At the r2SCAN meta-GGA level, ZnAuF6 (P2_1/c) shows a conduction-band effective mass of 4.50 m_e.